gaseous In(OEt)3⁻, doublet, anion of: triethoxoindium by ωB97X-D3(BJ) => shortest center-to-ligand In-O distance 2.070 Å, max. central atom-ligand distance d(In-O) 2.082 Å, smallest oxygen–indium–oxygen angle 101 degrees, largest ∠O–In–O 107 degrees
gaseous In(OMe)3⁺, doublet, cation of: trimethoxoindium by ωB97X-D3(BJ) => shortest center-to-ligand In-O distance 1.910 Å, max. central atom-ligand distance d(In-O) 2.262 Å, smallest oxygen–indium–oxygen angle 92 degrees, largest ∠O–In–O 163 degrees
gaseous In(tfac), tfac: trifluoroacetylacetonato by PBE0-D3(BJ) => shortest In-O distance, centre to ligand 2.259 Å, longest In–O distance from central atom to ligand 2.265 Å, IAO atomic charge at the In center 0.54 e, QTAIM atomic charge q(In) at the central atom 0.78 e